Computed values

## monoclinic AlCo6Fe5 (C2/m, #12)
DFT-PBEsol results
density of states within about 0.4 eV of the Fermi level: 0.769 states/eV per atom
spin polarisation near the Fermi level: -54.65 %
largest spin moment on one atom: 2.781 μB

## ScAgSn (P63mc), Sb substituting for Sn, 1 in 12
DFT-HSE06 results
density of states within about 0.4 eV of the Fermi level: 0.248 states/eV per atom

## tetragonal trititanium aluminide (Ti3Al) (I4/mmm, #139), point defect V_Ti (q = 0) (site 1 of 2), 36-atom cell
DFT-r2SCAN results
density of states within about 0.4 eV of the Fermi level: 1.049 states/eV per atom

## NbMo3As6 (Cm)
r2SCAN+SOC results
density of states within about 0.4 eV of the Fermi level: 0.406 states/eV per atom

## trigonal niobium(II) sulfide (NbS) (P-3m1, #164)
vdW-DF-C09 results
density of states within about 0.4 eV of the Fermi level: 0.621 states/eV per atom

## PdPt5Cu4 (P2/m)
DFT-PBEsol results
density of states within about 0.4 eV of the Fermi level: 0.818 states/eV per atom
energy of mixing from Pt3Cu2 and Pd3Cu2 in the R-3m structure: -17.29 meV/atom

## monoclinic Sn5Ge7 (Cm, #8), point defect Tl_Sn (site 2 of 5), 1 in 10
SCAN+rVV10 results
density of states within about 0.4 eV of the Fermi level: 0.149 states/eV per atom

## hexagonal Pb3Zr5Te (P63/mcm, #193), point defect Ti_Zr (8-fold site), 1 in 20
SOGGA11 results
density of states within about 0.4 eV of the Fermi level: 0.564 states/eV per atom